compound  space group  theory  heat of formation [eV atom⁻¹]
Rb2GeS3  C2/m  r²SCAN+rVV10  -1.06